Crystal	Method	Remark	Result
SiFCH$_3$* dissociation into CH$_3$* and SiF* on the Co/Si-terminated CoSi(100) surface	r²SCAN+rVV10//rev-vdW-DF2	the same calculation in rev-vdW-DF2 missed its lab check; the slab's lower magnetic state isn't used	activation barrier from the adsorbed reactant 0.76 eV
Mo(110): SiHOC(CH$_3$)(CHC(CH$_3$)(O))* -> SiOC(CH$_3$)(CHC(CH$_3$)(O))* + H*	rev-vdW-DF2	this method missed its lab check	activation barrier from the adsorbed reactant 0.33 eV
reaction NiCp(NO)* → Ni(Cp)* + NO* on Al/Ni-terminated NiAl(110)	RPBE//rev-vdW-DF2	-	activation barrier from the adsorbed reactant 0.66 eV; energy of the transition state relative to the gas-phase reactant 0.08 eV
the reaction CCCCC* → CCCC* + C* on Rh(111)	rev-vdW-DF2	this method missed its lab check	activation barrier from the adsorbed reactant 1.13 eV
loss of one Cl atom from adsorbed SiH$_2$Cl$_2$ to the surface, forming SiH$_2$Cl* and Cl*, on Si-terminated Mo$_3$Si(110)	rev-vdW-DF2	this method missed its lab check	activation barrier from the adsorbed reactant 0.31 eV; energy of the transition state relative to the gas-phase reactant -1.25 eV
dissociation of adsorbed CH₂CNC into adsorbed CH₂C and CN on the Al-terminated RuAl(100) surface	r²SCAN+rVV10//rev-vdW-DF2	the same calculation in rev-vdW-DF2 missed its lab check	activation barrier from the adsorbed reactant 1.14 eV
surface dissociation step AlH(CH$_3$)$_2$Cl* + * → Al(CH$_3$)$_2$Cl* + H* on Al/Ir-terminated IrAl(110)	optB88-vdW//rev-vdW-DF2	the same calculation in rev-vdW-DF2 missed its lab check; a bond is so stretched that an adsorbate may be little more than its pieces	activation barrier from the adsorbed reactant 0.15 eV
CH$_3$CHCO(a) → CH$_2$CHCO(a) + H(a) on the Co(0001) facet	rev-vdW-DF2	this method missed its lab check	activation barrier from the adsorbed reactant 0.56 eV; energy of the transition state relative to the gas-phase reactant -1.06 eV
dissociation of adsorbed CH$_3$CHCH into adsorbed CH$_2$CHCH and an adsorbed H atom on Si-terminated MnP-type RhSi(011) (axes b < a < c)	RPBE//rev-vdW-DF2	-	activation barrier from the adsorbed reactant 1.23 eV
CH$_3$CH$_2$CH$_2$C(a) → CH$_2$CH$_2$CH$_2$C(a) + H(a) on the Ru(0001) facet	optB88-vdW//rev-vdW-DF2	the same calculation in rev-vdW-DF2 missed its lab check	activation barrier from the adsorbed reactant 0.77 eV
the reaction BH2F* → BH2* + F* on W(110)	rev-vdW-DF2	this method missed its lab check	activation barrier from the adsorbed reactant 0.50 eV; energy of the transition state relative to the gas-phase reactant -1.70 eV
CHCHCHC_ads → CHCHCH_ads + C$_{ads}$ step on Si-terminated TiSi$_2$(111) with the C54 structure	RPBE//rev-vdW-DF2	the surface itself rearranges; the saddle has no imaginary mode on a rigid slab; the barrier may be too low, as DFT didn't follow the whole path	activation barrier from the adsorbed reactant 1.42 eV
the reaction CH3NC(CH3)NCH2O* → CH3NC(CH3)NCHO* + H* on Cu(111)	optB88-vdW//rev-vdW-DF2	the same calculation in rev-vdW-DF2 missed its lab check	activation barrier from the adsorbed reactant 0.84 eV
*SiHN(CH$_3$)$_2$ → *N(CH$_3$)$_2$ + *SiH on the Si-terminated (111) facet of CoSi$_2$	optB88-vdW//rev-vdW-DF2	the same calculation in rev-vdW-DF2 missed its lab check	activation barrier from the adsorbed reactant 0.53 eV
reaction Ni(CH2CHCH2)(Cp)* → Ni(cyclo[CCHCHCHCH])(CH2CHCH2)* + H* on Ni(111)	rev-vdW-DF2	this method missed its lab check	activation barrier from the adsorbed reactant 0.55 eV; energy of the transition state relative to the gas-phase reactant -0.53 eV
surface dissociation step AlClI* + * → AlI* + Cl* on Al/Sc-terminated Al$_3$Sc(111)	r²SCAN+rVV10//rev-vdW-DF2	the same calculation in rev-vdW-DF2 missed its lab check	activation barrier from the adsorbed reactant 0.23 eV